{"compound": "ThCr2Si2-type LaCo2P2", "space_group": "I4/mmm", "method": "PBE", "net spin moment [μ_B/atom]": 0.18, "measured": "saturation moment per atom 0.156 μB (tetragonal, magnetic measurement)"}
{"compound": "P3N3Br3F3", "space_group": "Cmc2_1", "method": "r²SCAN+D4", "net spin moment [μ_B/atom]": 0.00}
{"compound": "Mn6P2N", "space_group": "C2/m", "method": "PBEsol", "net spin moment [μ_B/atom]": 0.00}
{"compound": "NbNi2Se3", "space_group": "P2_1/m", "method": "r²SCAN+rVV10", "net spin moment [μ_B/atom]": 0.00}